Calculated properties

According to r2SCAN, Mg₄SiN₄ (space group No. 11) has a density ρ of 2.97 g/cm³ and a cohesion energy of 4.38 eV per atom.